DFT results

When LiTiPdIn (space group F-43m) is calculated with hybrid DFT (HSE06), the calculated smallest direct gap is 1.379 eV and the hole mass (harmonic mean over directions) is 0.814 m_e. When MgGa2GeN4 (space group I-42m) (under uniaxial strain of -1% in the [001] direction) is calculated with RS-DDH, the calculated smallest direct gap is 3.724 eV. We ran B1WC on ordered Mg0.5Zn0.5Hf0.5Ti0.5N2 (space group P2/m) ((001) biaxial strain, ε = -1.2%) and found that its calculated smallest direct gap is 1.877 eV. When Li3AgCl4 (space group R3m) ((0001) biaxial strain, ε = +1%) is calculated with evGW@r²SCAN, the calculated smallest direct gap is 5.990 eV.